Simulation summary

ScMn2B6 in Immm, No. 71 (same cell size and shape as YMn2B6) was studied in PBEsol+DMFT, where its largest screened d-shell local moment in the paramagnetic phase equals 0.692 μ_B, its maximum instantaneous local moment of a d shell equals 2.008 μ_B and its quasiparticle mass renormalization equals 1.813. Zr4MoCo in I422 was studied in PET-OMat-S (machine-learned potential), where its B0 equals 108 GPa. Within LDA, GeSSe in P2, No. 3 is found to have a cell volume per atom of 23 Å3/atom. Within SevenNet-l3i5+D3(BJ) (machine-learned potential), Cd4Mg3S2Se5 in R3m, No. 160 (-1.2% biaxial strain parallel to (11-20)) is found to have a cell volume per atom of 21 Å3/atom. Within r2SCAN, TaCo4Au in F-43m, No. 216 (treated as non-magnetic) is found to have a cell volume per atom of 12 Å3/atom. Within r2SCAN, KLiCrO4 in I-4, No. 82 (+2% biaxial strain in (001), no Poisson relaxation) is found to have a calculated band gap of 3.1 eV. Within PBEsol, Mn4Co5 in I4/mmm, No. 139 is found to have a cell volume per atom of 11 Å3/atom. Within rev-vdW-DF2, HfSn4Se10 in P-3m1, No. 164 is found to have a calculated minimum direct band gap of 0.751 eV.